Ba2UCuO6 in I4/m was studied in r2SCAN, where its magnetization M equals 0.1 Bohr magnetons per atom.
cubic FeCo3 in #221 was studied in PBEsol, where its magnetization M equals 1.8 Bohr magnetons per atom.
Within rMS-RPBEl, a sheet of ZrV2SnSe8 in C2 (2 layers) is found to have a magnetization M of 0.2 Bohr magnetons per atom.
monoclinic HfMoSn2Se8 in #12 was studied in optB88-vdW, where its magnetization M equals 0.1 Bohr magnetons per atom.
Within PBEsol+SOC, cubic Fe7InCN in #216 is found to have a magnetization M of 1.5 Bohr magnetons per atom.
A 2D form of rhombohedral Zr2VSe6 in #148 (2L) was studied in r2SCAN+D3(BJ), where its magnetization M equals 0.1 Bohr magnetons per atom.
Within r2SCAN, rhombohedral BaOsF6(11-20) surface in #166 (film 11.3 angstroms in thickness) is found to have a magnetization M of 0.2 Bohr magnetons per atom.
Within vdW-DF2, tetragonal diiron silicide(101) surface in #123 (film 10.5 angstroms in thickness) is found to have a magnetization M of 0.9 Bohr magnetons per atom.
Within PBEsol, orthorhombic Ga2MnWO8(010) surface in #65 (film 10.0 angstroms in thickness) is found to have a magnetization M of 0.2 Bohr magnetons per atom.
trigonal ruthenium triiodide in #162 was studied in r2SCAN, where its magnetization M equals 0.2 Bohr magnetons per atom.
tetragonal CoPt4Zn(110) surface in #123 (film 3.9 angstroms in thickness) was studied in r2SCAN, where its magnetization M equals 0.5 Bohr magnetons per atom.
Within HSE06, the (010) surface of CoAu5In4 in Cm (8.8 Å film) is found to have a magnetization M of 0.2 Bohr magnetons per atom.